Computed values

Compound, Symmetry, System, Method, Remark, Result, observed
"Si2Cl6/H(1 ML, fcc)/Ru(0001)", -, "coverage 0.99 per nm², intact", r2SCAN+rVV10, not checked against measurements, adsorption energy E_ads (negative = exothermic) -0.57 eV, -
MoO2Br2(a) → MoO2Br(a) + Br(a) on the Mo(110) surface with a preadsorbed hydrogen density of 10.7 atoms/nm², -, 1.12 nm² cell, harmonic transition-state theory on r2SCAN+rVV10//rev-vdW-DF2, "the same calculation in rev-vdW-DF2 missed its lab check on clean surfaces' barriers; it may split as it lands; the layer rearranges into a higher form than its reference, and a lower one may exist; may be too fast, as any rise to the separated fragments isn't counted", log10 of the rate constant of the forward reaction in s⁻¹ at 200 °C 10.4; log10 of the rate constant of the forward reaction in s⁻¹ at 300 °C 10.9; log10 of the rate constant of the forward reaction in s⁻¹ at 400 °C 11.1, -
a-In-Zn-O (cation ratio In:Zn = 2:1), -, "Zn atom (bonded to 3 O; to 4 O without the defect; 2.56 Å from the defect) at an O vacancy holding one H (charge +1; as H on metal; the missing O was bonded to 2 In and 2 Zn; nearest metals In at 2.1 Å, Zn at 2.2 Å, Zn at 2.6 Å, In at 2.6 Å and Zn at 3.3 Å)", LAK on r2SCAN geometries, such values missed their lab check; a learned potential made the glass, zinc-67 quadrupolar coupling C_Q 54.6 MHz, -
the gas-phase dissociative ionization e⁻ + MeNH2 → CH3 + NH2⁺ + 2 e⁻, -, parent molecule: methylamine, CCSD(T)//ωB97X-D3(BJ), -, thermochemical onset at 0 K 14.65 eV, -
SrNi2Al9, P6/mmm, r2SCAN structure, r2SCAN + SOC, -, G/A (ballistic) across (0001) 0.434 ×10¹⁵ S/m²; G/A (ballistic) across (10-10) 0.363 ×10¹⁵ S/m²; G/A (ballistic) across (11-20) 0.364 ×10¹⁵ S/m²; G/A (ballistic) across (10-11) 0.425 ×10¹⁵ S/m², -
elementary step CCCC* → CCC* + C* on TaSi2(10-12) with Si termination, -, -, harmonic transition-state theory on r2SCAN+rVV10//rev-vdW-DF2, the same calculation in rev-vdW-DF2 missed its lab check on barriers; the surface itself rearranges; a lower minimum than the products' lies just after the saddle, "300 °C reverse rate constant per site at unit coverages, log10(k/s⁻¹) 2.4", -
cleavage by aqueous HF of the P–O bond in the PSG cluster model PO(OH)2-OSi(OH)3, -, "3 further explicit waters, etchant at 1 mol/L, associative path", ωB97M-V/SMD//B3LYP-D4, this method missed its lab check; the change with temperature is unreliable, "ΔG‡ at 80 °C (maximum rise in G from the reactants or any prior minimum) 116.1 kJ/mol; log10 k (Eyring, per bond, k in s⁻¹, 80 °C, 1 M etchant) -4.3", -
hcp Re, P63/mmc, -, r²SCAN, the lattice has imaginary phonons at 295 K in one or more functionals, lattice constant a 2.758 Å; cell length c 4.462 Å, "a = 2.76, c = 4.46 Å (hcp, 298 K)"
orthorhombic nickel monosilicide, Pnma, "randomly distributed Ni vacancies, 12.0 per 100 lattice sites, or 24% of the Ni sites", PBEsol, "a cell changed shape, which a film might not allow", typical nearest-neighbour Ni–Ni separation 2.59 Å; typical nearest-neighbor distance from Ni to Si 2.26 Å; typical nearest-neighbour Si–Si separation 2.56 Å, -
"adsorption structure of Mo(C6H6)2 on dehydrated a-SiO2 bearing 1.4 free OH nm⁻² and strained, surface-exposed silicon atoms", -, "coverage 0.69 per nm², intact", ωB97M-V//r2SCAN+rVV10, "the same calculation in r2SCAN+rVV10 missed its lab check; one small patch, and a learned potential made the glass; the surface is metastable, as it has a lower form", adsorption energy E_ads (negative = exothermic) -0.99 eV, -
"Cu (111), bare", -, "MoO2Cl2 adsorbed, 0.88 nm² cell", optB88-vdW//r2SCAN+rVV10, not checked against measurements, non-dissociative adsorption energy (negative if bound) -0.93 eV, -
gaseous IrCp(chd)⁺, -, "doublet, cation of: (1,3-cyclohexadiene)(cyclopentadienyl)iridium", ωB97X-D3(BJ), -, zero-point energy 5.789 eV, -